Calculated properties

Crystal & Space group & Functional & Electronic DOS in a window of about ±0.4 eV centered on the Fermi energy [states/eV per atom] \\
\hline
AsNb$_2$P$_3$Ta$_2$ & No. 8 & PBEsol & 0.214 \\
Cu2ZrPd & P4/mmm & PBE & 0.782 \\
Au3AlGa2Te6 & Cm & PBE & 0.276 \\
BaNiS2 & P4/nmm & PBEsol & 0.550 \\